DFT results

crystal & space group & theory & result \\
\hline
PdAuF5 & P-1 & r2SCAN shifted to the HSE06 gap & n∞ 2.07; electronic part of the relative permittivity (εel) 4.30; real part of the complex refractive index at 589 nm 2.50; birefringence in the long-wavelength limit 0.410; birefringence value (Δn) at λ = 589 nm 0.725; optical absorption edge at 1 μm⁻¹ (direct transitions only) 2.17 eV \\
Cs₃BiBr₆ (cesium bismuth bromide) & P4₂/m & HSE & calculated min. direct gap 4.35 eV; calculated electronic band gap Eg with SOC included 3.22 eV; calculated smallest direct gap including spin–orbit coupling (SOC) 3.30 eV \\